First-principles data

optB88-vdW run on beta-magnesium molybdate, Zn-for-Mg substitution (site 2 of 2), sublattice concentration 1/4 (remark: doubtful: it includes the strain energy of another functional's geometry) finished: substitution energy = 3.3 eV
GGA-PBEsol run on monoclinic Al₃As₆BGa₂ [Pm], Pb-for-Ga substitution (site 2 of 2), sublattice concentration 1/4 (remark: doubtful) finished: substitution energy = 1.7 eV
GGA-PBEsol run on Fe3Al [Fm-3m], Sc substituting for Fe (next to 4 Al and 4 Fe), 1 in 24 finished: substitution energy = 0.8 eV
SCAN+rVV10 run on moissanite-6H (silicon carbide), Sn-for-C substitution (site 3 of 3), sublattice concentration 1/24 (remark: doubtful: it includes the strain energy of another functional's geometry) finished: substitution energy = 8.9 eV
r2SCAN+SOC run on Ti2TaB6 [P6/mmm], P substituting for B, 1 in 18 finished: substitution energy = 3.4 eV
r2SCAN+D3(BJ) run on AlB2-type yttrium disilicide, Li-for-Si substitution, sublattice concentration 1/16 finished: substitution energy = -1.1 eV
r2SCAN+SOC run on tetragonal CuMoPt₂ [P4/mmm], W-for-Mo substitution, sublattice concentration 1/8 finished: substitution energy = 0.2 eV
r2SCAN+rVV10 run on SrYCuSe3 [Cmcm], Zn substituting for Cu, 1 in 6 finished: substitution energy = 0.7 eV
HSE run on rhombohedral O₆SnSr₄ [R3̄c], Sb-for-Sn substitution, sublattice concentration 1/4 (remark: doubtful: the cell isn't fully relaxed) finished: substitution energy = 2.2 eV
SevenNet-0+D3(BJ) (machine-learned potential) run on tetragonal BeBr₄Cu₂ [I4̄2m], Se-for-Br substitution, sublattice concentration 1/20 finished: substitution energy = 1.0 eV
GGA-PBEsol run on tetragonal As₄GaIn₃ [P4̄m2], Sn-for-In substitution (site 3 of 3), sublattice concentration 1/12 (remark: doubtful) finished: substitution energy = 0.7 eV
HSE run on WAlO4 [Cmmm], Ta substituting for W, 1 in 4 (remark: doubtful: the cell's symmetry or starting geometry may have kept it from a lower structure) finished: substitution energy = -3.0 eV
GGA-PBEsol run on rhombohedral C₅Hf₂Ta₂W [R3̄m], Cr-for-W substitution, sublattice concentration 1/4 (remark: doubtful) finished: substitution energy = 0.2 eV
r²SCAN run on monoclinic P₆Pt₄Sr [C2/c], As-for-P substitution (site 3 of 3), sublattice concentration 1/24 finished: substitution energy = 0.4 eV
r2SCAN+SOC run on tetragonal InIr₄Ti₃ [P4/mmm], Pb-for-In substitution, sublattice concentration 1/4 finished: substitution energy = 1.5 eV
MACE-MPA-0 (machine-learned potential) run on hexagonal Ge₃Sc₅ [P6₃/mcm], Ta-for-Ge substitution, sublattice concentration 1/12 finished: substitution energy = 3.8 eV
PET-OMAD-S (machine-learned potential) run on monoclinic Pb₈S₃Se₃Te₂ [Pm], Sn-for-Pb substitution (site 1 of 8), sublattice concentration 1/16 finished: substitution energy = 0.2 eV
r2SCAN+SOC run on cubic Ru₉Sb₈Zn₇ [Fm3̄m], Mg-for-Zn substitution (8-fold site), sublattice concentration 1/7 finished: substitution energy = 0.6 eV
r2SCAN+D3(BJ)-ATM+SOC run on tetragonal Ag₁₅AuIn₄ [P4/mmm], Ga-for-In substitution (site 2 of 2), sublattice concentration 1/8 (remark: doubtful: it includes the strain energy of another functional's geometry) finished: substitution energy = 0.3 eV
GGA-PBEsol run on ScRh2Ni [P4/mmm], Ag substituting for Rh, 1 in 16 finished: substitution energy = 0.6 eV
GGA-PBEsol run on tetragonal In₂Pd₉Y [P4/mmm], Cu-for-Pd substitution (site 4 of 4), sublattice concentration 1/18 finished: substitution energy = 0.3 eV
HSE run on TaPd [P4/nmm], Lu substituting for Pd, 1 in 16 finished: substitution energy = 2.7 eV
BEEF-vdW run on A15 GeV₃, As-for-Ge substitution, sublattice concentration 1/8 finished: substitution energy = -0.5 eV
MACE-MPA-0 (machine-learned potential) run on Cu3Al [Pm-3n], Ge substituting for Al, 1 in 8 finished: substitution energy = 0.7 eV